## amorphous 1:1:2 indium-gallium-zinc oxide, In atom (with a share of the trapped electrons; neighbours O at 2.14, 2.24, 2.25 and 2.50 Å; nearest metal Zn at 2.92 Å; 3.23 Å from the defect) at interstitial H (charge -1; as a hydroxyl; nearest metals Zn at 2.4 Å, Zn at 2.5 Å, Zn at 2.5 Å, Ga at 2.5 Å and Zn at 2.9 Å)
r2SCAN ΔSCF results
remark: not checked against measurements; a learned potential made the glass; it may ionize in a larger cell; metals trap two of the electrons, and in HSE06 such forms are almost never as stable as charge +1; without the cell's charged background, about 0.2 eV higher per unit of positive charge
indium 3d core-level binding energy minus its mean value in the film without defects: -1.18 eV

## HZO (Pc), Al_Zr-Ti_Hf associate, polar orthorhombic phase, Hf and Zr in alternate (001) planes, charge -2, spin 1/2, about C1 symmetry, nucleus: Zr with 7 O at 2.05 to 2.23 Å, 3.4 Å from the atom with the most spin
DD-PBE0 on HSE06 geometries results
site spin magnetisation (Voronoi-cell integration): 0.003 electrons

## monoclinic hafnium oxide, N_O-V_O associate, 4-fold Hf-coordinated O site (mean distance 2.20 Å) and 3-fold Hf-coordinated O site (mean distance 2.08 Å), total magnetic moment 1 μB for q = 0 and 0 μB for q = -1, metastable configuration for q = -1
HISS + one-dimensional multiphonon theory with HSE06 coupling results
remark: such values missed their lab check badly, and real capture can be far faster
electron capture cross-section σn at 300 K via direct multiphonon emission, defect charge q = 0 before capture: 2e-16 cm²

## bare Pd(111), Cl atom (bonded to 3 Pd of the surface) of reacted HCl (split into Cl (on Pd) and H (on Pd)), coverage 0.95 per nm²
r2SCAN on r2SCAN+rVV10 geometries results
remark: other products may be lower
Bader atomic charge q(Cl) in the electronic ground state: -0.39 e
final-state partial charge on Cl from Bader analysis, including the charge of the core hole: 0.01 e
Bader electron gain ΔN of the adsorbate in response to core ionization (overestimates the transferred charge): 0.61

## partially F-terminated AlN(0001) (three F to every four top Al atoms), C atom (bonded to 3 H and Si, and to Al of the surface) of intact adsorbed SiMe3(NMe2), surface coverage 1.00 nm⁻²
r2SCAN+rVV10 results
remark: the slab has an unscreened polarization field; a bond of the surface opens
minimum C–H bond length: 1.09 Å
longest C–H bond length: 1.10 Å
length of the C–Si bond: 1.88 Å
interatomic distance of the C-Al bond (adsorbate to substrate): 2.29 Å
height along the surface normal, measured from the adsorbate-free slab's topmost heavy atom: 0.4 Å

## clean CoO(100), reaction CoCl2(PMe3)* + 2 H* (on O) → Co vacancy holding 2 H + CoCl2(PMe3)(g) at a top Co atom (originally bonded to 5 O), 1.42 nm² slab cell
rev-vdW-DF2//r2SCAN+rVV10 results
remark: not checked against measurements; a structure isn't fully relaxed; another spin state is close in energy; includes a rearrangement of the surface; its electronic state is in doubt
etch product desorption energy: 2.96 eV

## gas-phase ligand-exchange reaction ScH2Br + SiH4 → ScH3 + SiH3Br
CCSD(T)//ωB97X-D3(BJ) results
remark: not checked against measurements
enthalpy change of the reaction at 298 K: 154.6 kJ mol⁻¹

## vacancy-compensated Tm-doped Pca2₁ Hf0.5Zr0.5O2, Tm on 12.5% of cation sites and vacancies on 3.12% of O sites, no applied stress, Hf14Zr14Tm4O62 quasirandom supercell (one configuration), homogeneous reversal via polar-spacer layer interchange
DFT (PBEsol) results
remark: the same calculation in r2SCAN+rVV10 missed its lab check; real films switch at far lower fields
intrinsic coercive field from the maximum slope of the switching path, forward: 5.8 MV/cm
theoretical intrinsic coercivity from the steepest slope of the polarization-reversal path, backward: 2.4 MV/cm

## Si(100) 2×1 with both atoms of every dimer bearing one F, etch step (*Si)SiF3 + Br(g) → *Si• + SiBrF3(g) (Br• breaking the last Si-Si back bond; once the site has reacted with 2 F2), 1.18 nm² slab cell
RPBE//r2SCAN+rVV10 results
remark: not checked against measurements; its electronic state is in doubt; without the halogen atom's spin-orbit coupling
energy change from the separated reactants to the products as adsorbed, desorption not included: -2.17 eV

## gaseous Si(NCO)2, name: bis(isocyanato)silicon
binary-encounter-Bethe (BEB) theory on G0W0 levels//ωB97X-D3(BJ) results
remark: not checked against measurements
total electron-impact ionization cross section at 10 eV: 0.0232 Å²
total electron-impact ionization cross section at 12 eV: 0.341 Å²
total electron-impact ionization cross section at 15 eV: 1.41 Å²
total electron-impact ionization cross section at 20 eV: 3.64 Å²
total electron-impact ionization cross section at 30 eV: 7.41 Å²
total electron-impact ionization cross section at 50 eV: 10.9 Å²

## wurtzite gallium nitride, In_Ga-H_i associate, global-minimum configuration found for each charge state
HSE06 hybrid DFT results
remark: not checked against measurements
P_min (q = +1, EF at VBM), lowest principal value of the elastic dipole tensor Pij (P > 0 for expansion): 10.0 eV
elastic dipole tensor, middle principal component, q = +1, EF at VBM, positive if the defect expands the lattice: 13.5 eV
P1 in the +1 charge state for EF = Ev (elastic dipole principal values ordered P1 ≥ P2 ≥ P3, positive for dilatation of the crystal): 15.8 eV

## h-boron nitride, C_B-V_N associate, charge -1, S = 1/2, close to C1 site symmetry, experimental lattice parameters
r2SCAN on HSE06 geometries results
remark: this charge is never the stable one
net unpaired spin on all boron atoms combined: 0.17 electrons
net unpaired spin on all carbon atoms combined: 0.62 electrons
net unpaired spin on all nitrogen atoms combined: 0.21 electrons